DFT results

As3In5O2S [Pmm2]; PBEsol+D3(BJ) (remark: doubtful: it includes the strain energy of another functional's geometry); ΔH_mix relative to In5As3S3 (Pmm2) and In5As3O3 (Pmm2) 20.58 meV per atom